First-principles data

YAlInN3 [P3m1], (11-20) slab, 4.8 Å film
functional: PBEsol
mean nearest-neighbour distance: 2.070 angstrom
z_max − z_min of the slab's atomic positions: 3.457 angstrom
minimum nearest-neighbour distance: 1.937 angstrom

Heusler Ru2FeSn
functional: PBE
remark: doubtful: it includes the strain energy of another functional's geometry
formation energy from the elements: 0.01 eV/atom

Al3GaP4 [Cm], (010) surface, 9.6 Å film
functional: PBE+D3(BJ)
remark: doubtful: it includes the strain energy of another functional's geometry
surface formation energy: 1.07 J/m2

TiTaSi4 [F222], neutral Si vacancy (next to 9 Si, 2 Ta and 3 Ti), 36-atom cell
functional: PBE
mean radial shift ⟨Δr⟩ of the defect's first neighbours (negative if inward): -0.043 angstrom
largest host-atom relaxation distance: 0.138 angstrom